Simulation summary

At the DFT (r2SCAN) level, Zr3NiPt2ZnAl2 (space group Amm2) shows a resistivity–mean free path product along the worst axis of 83.3 ×10⁻¹⁶ Ω m².

At the DFT (r2SCAN) level, Hf₅Al₃C (space group P6₃/mcm) shows a resistivity–mean free path product along the worst axis of 30.5 ×10⁻¹⁶ Ω m².

At the DFT (r2SCAN) level, L10 CoPd shows an unscreened Drude plasma energy of 6.92 eV, a lowest unscreened intraband plasma energy over electric-field directions of 6.63 eV, a −Re(ε)/Im(ε) at a wavelength of 633 nm of 0.63, a solar absorptivity of the opaque material of 30 %, a T_vis of a 10 nm film of 21 % and a width of the hyperbolic frequency range of 0.00 eV.

At the DFT (r2SCAN) level, Sr3AuSn3 (space group C2/m) shows a bulk modulus of 41 GPa.

At the DFT (r2SCAN) level, ordered Hf₀.₅Zr₁.₅Si (space group Fmm2) shows a Hf 5d PDOS per atom integrated over occupied states of 3.1, a band center ε_5d − EF of occupied Hf states of -1.52 eV, a Zr 4d PDOS per atom integrated over occupied states of 3.1, a band center ε_4d − EF of occupied Zr states of -1.49 eV, a Si 3p PDOS per atom integrated over occupied states of 3.0 and a band center ε_3p − EF of occupied Si states of -2.96 eV.

At the DFT (r2SCAN) level, Ba₂BiZnO₅ (space group Cmc2₁) shows a 11 component of the elastic stiffness tensor in Voigt notation of 177 GPa, a 12 component of the elastic stiffness tensor in Voigt notation of 50.7 GPa, a 13 component of the elastic stiffness tensor in Voigt notation of 29.8 GPa, a 22 component of the elastic stiffness tensor in Voigt notation of 102 GPa, a 23 component of the elastic stiffness tensor in Voigt notation of 65.1 GPa and a 33 component of the elastic stiffness tensor in Voigt notation of 63.4 GPa.

At the r2SCAN+rVV10 level, Cs₂RbTaPo₄ (space group I4̄2m) shows a formation energy from the elements of -0.72 eV per atom.

According to DFT (r2SCAN), Y8RuAu2 (space group C2/m) has a mean Bader charge on yttrium atoms of 1.22 e, a mean Bader charge on ruthenium atoms of -3.66 e and a mean Bader charge on gold atoms of -3.05 e.